First-principles data

With r²SCAN+rVV10, we obtain for Na$_2$TaNbO$_6$ [R-3] (remark: doubtful) a hole mass (harmonic mean over directions) of 3.256 m_e.
With r2SCAN, we obtain for a sheet of ScInNb2S4Se4 (+1% biaxial strain in its plane) (remark: doubtful) an electron affinity of 5.60 eV.